r2SCAN+rVV10 gives Zn0.8Al0.2O1.1 glass (remark: a learned potential made the glass; this method failed its lab check; its conductivities tend to be low) a Allen-Feldman thermal conductivity (600 K) of 0.831 W/(m K).

r2SCAN+rVV10 predicts that amorphous Zr54La27Ti19 oxide (remark: a learned potential made the glass; this method failed its lab check; its conductivities tend to be low) has a Allen-Feldman thermal conductivity (600 K) of 1.01 W/(m K).

r2SCAN+rVV10 gives Zr0.95La0.05OxNy glass (N/(N+O) = 0.2) (remark: a learned potential made the glass; this method failed its lab check; its conductivities tend to be low) a Allen-Feldman thermal conductivity (100 K) of 0.484 W/(m K), a Allen-Feldman thermal conductivity (150 K) of 0.685 W/(m K), a Allen-Feldman thermal conductivity (200 K) of 0.827 W/(m K), a Allen-Feldman thermal conductivity (250 K) of 0.925 W/(m K), a Allen-Feldman thermal conductivity (400 K) of 1.08 W/(m K) and a Allen-Feldman thermal conductivity (500 K) of 1.12 W/(m K).

r2SCAN+rVV10 gives As19Sb5Se58Si18 glass (remark: a learned potential made the glass; this method failed its lab check; its conductivities tend to be low) a Allen-Feldman thermal conductivity (100 K) of 0.121 W/(m K), a Allen-Feldman thermal conductivity (150 K) of 0.129 W/(m K), a Allen-Feldman thermal conductivity (200 K) of 0.133 W/(m K), a Allen-Feldman thermal conductivity (250 K) of 0.135 W/(m K), a Allen-Feldman thermal conductivity (400 K) of 0.139 W/(m K) and a Allen-Feldman thermal conductivity (500 K) of 0.139 W/(m K).